Simulation summary

formula & case & functional & electron affinity χ [eV] \\
\hline
Si2AsP & sheet, -1% biaxial strain in its plane & PBE & 3.79 \\